Computed values

compound	functional	remark	adatom binding energy relative to the free atom (negative = bound) [eV]
single Nb adatom on the Cu(100) surface	r2SCAN+rVV10	this method missed its lab check on metal adatoms	-3.722